1. RbK4CuAs2 (R-3m): PET-MAD-S 1.6 (machine-learned potential) bulk modulus 20 GPa
2. Mg2Hf4CN (P-3m1, no. 164): PET-OMAD-S (machine-learned potential) bulk modulus 97 GPa
3. KNbS2 (P-6m2, no. 187): HSE06 bulk modulus 78 GPa
4. Na2CdGeO4 (I-4, no. 82): MACE-MPA-0 (machine-learned potential) bulk modulus 63 GPa
5. VAu3 (Pm-3m, no. 221): MACE-MPA-0 (machine-learned potential) bulk modulus 121 GPa
6. Nb3WO6 (R3, no. 146): PET-OMAD-S (machine-learned potential) bulk modulus 248 GPa
7. MgPd2Ga (Fm-3m): r2SCAN bulk modulus 135 GPa
8. Y2TaP3O (Immm, no. 71): HSE06 bulk modulus 121 GPa
9. Sc2IrCu (Fm-3m, no. 225): HSE06 bulk modulus 132 GPa
10. MoRuCoAl (Pmmm): HSE06 bulk modulus 223 GPa
11. CsSnSbBr6 (P312): r2SCAN bulk modulus 11 GPa
12. TiTaNbCo (F-43m, no. 216): HSE06 (remark: doubtful: a missing or small moment may come from starting with too little spin, or none) bulk modulus 183 GPa
13. SrGa2As2 (R-3m): SevenNet-l3i5 (machine-learned potential) bulk modulus 45 GPa
14. Ba4Ni (Pm-3m): r2SCAN bulk modulus 13 GPa
15. Ba3GeBr2 (Immm, no. 71): PET-OMat-S (machine-learned potential) bulk modulus 19 GPa
16. Cd4SSe2Te (I-42m, no. 121): PBEsol bulk modulus 51 GPa
17. PdSi (P63/mmc), at 3 GPa: r2SCAN bulk modulus 175 GPa
18. CuIn4MnSe8 (R3m, no. 160): PET-OMat-S (machine-learned potential) bulk modulus 54 GPa
19. GdMoO4 (I4_1/amd, no. 141): MACE-MPA-0 (machine-learned potential) bulk modulus 111 GPa
20. AgLiCdSiSe4 (I-4, no. 82): PET-OMat-S (machine-learned potential) bulk modulus 39 GPa
21. CoPd7 (Fm-3m, no. 225): PBEsol bulk modulus 204 GPa
22. Zn8SSe2Te5 (Pmm2, no. 25): PET-OMAD-S+D3(BJ) (machine-learned potential) bulk modulus 60 GPa
23. Nb2CrFe3 (P6_3/mmc, no. 194): PET-OMat-S (machine-learned potential) bulk modulus 160 GPa
24. C6H8Cl4Hg2N2 (P-1, no. 2): HSE06+D3(BJ) bulk modulus 11 GPa
25. SrRh2Si2 (I4/mmm, no. 139): PBEsol bulk modulus 109 GPa
26. Ba4Zr4O11 (Amm2): MACE-MPA-0 (machine-learned potential) (remark: doubtful) bulk modulus 128 GPa
27. La3CP (Cmcm): PET-OMAD-S (machine-learned potential) bulk modulus 70 GPa
28. WPd2NiGe2 (P-4m2): PET-OMat-S (machine-learned potential) bulk modulus 166 GPa
29. TiPt4Cu (F-43m, no. 216), in the unit cell of TiCo4Cu: MACE-MPA-0 (machine-learned potential) bulk modulus 809 GPa
30. Au2HfSe3 (C2/m, no. 12): PET-OMat-S (machine-learned potential) bulk modulus 25 GPa
31. ZrWTi3C5 (R3m): PET-MAD-S 1.6 (machine-learned potential) bulk modulus 238 GPa
32. Sr2CdH6 (P-3m1), on the lattice of Sr2MgH6: SevenNet-0 (machine-learned potential) bulk modulus 47 GPa